Calculated properties

[r²SCAN on PBEsol geometries] Mo (Im3̄m), Pt randomly substituted for Mo, 3.0 per 100 lattice sites: approximate Mo share of the projected DOS at the Fermi level = 95 %, approximate Pt share of the projected DOS at the Fermi level = 5 %
[PBEsol] TiAl₃ (I4/mmm), Ti randomly substituted for Al, D022 structure, 3.1 per 100 lattice sites, or 4% of the Al sites, begun with parallel moments (remark: relaxed without spin): approximate Ti share of the projected DOS at the Fermi level = 91 %, approximate Al share of the projected DOS at the Fermi level = 9 %
[r²SCAN on PBEsol geometries] ScAl₃ (Pm3̄m), random distribution of interstitial boron, 12.0 per 100 lattice sites: approximate Sc share of the projected DOS at the Fermi level = 56 %, approximate Al share of the projected DOS at the Fermi level = 32 %, approximate B share of the projected DOS at the Fermi level = 12 %
[PBEsol] Co (P6₃/mmc), random distribution of interstitial boron, 6.2 per 100 lattice sites, begun with parallel moments (remark: many defects may have changed form on relaxing; not fully relaxed): approximate Co share of the projected DOS at the Fermi level = 100 %, approximate B share of the projected DOS at the Fermi level = 0.0 %
[r²SCAN on PBEsol geometries] NiSi₂ (Fm3̄m), Cl randomly substituted for Si, 12.1 per 100 lattice sites, or 18% of the Si sites (remark: the lattice partly rebuilt itself on relaxing; a cell changed shape, which a film might not allow): approximate Ni share of the projected DOS at the Fermi level = 67 %, approximate Si share of the projected DOS at the Fermi level = 27 %, approximate Cl share of the projected DOS at the Fermi level = 6 %